We ran r2SCAN+rVV10 on a rearranged form of bare monoclinic HfO2(001), after replacing 5.7 O per nm² by 2 Cl each (1.05 nm² cell) (remark: a rebuilt layer, which a real surface needn't reach; from a provisional projection) and found that its mean Cl-Hf ICOHP for added chlorine bonded to 2 Hf is -3.36 eV and its mean Cl-Hf bond order (ICOBI) for added Cl bonded to 2 Hf is 0.49.